Calculated properties

bare W(110) slab, surface W atom (bonded to 10 W, and to Ti of the adsorbate; level with the adsorbate-free surface's top heavy atom) beside the adsorbed product of the step TiCl4 → TiCl3* + Cl*, θ = 0.88 nm⁻² by PBEsol ΔSCF on r²SCAN+rVV10 geometries (remark: its lab check passed, but had no case like this; the product may have lower forms) => binding energy of the W 4f7/2 photoemission line (zero at the Fermi level, calibrated using one measured line) 30.97 eV, W 4f7/2 core-level shift with respect to the substrate line -0.42 eV